O vacancy (V_O) in an MIM stack of monoclinic HfO2(010) with TiN(001) electrodes, 7.5 more O atoms/nm², 2.1 Å from the outermost atomic plane of the electrode at interface 2, coordinated by 2 Hf and 1 Ti, 9.4×10¹³ cm⁻²
functional: r2SCAN
remark: one site in one model; includes a wider rearrangement of the stack; only its sign was checked against measurements
change in n-type Schottky barrier height, ΔSBH_n (positive with rising EWF): -0.11 eV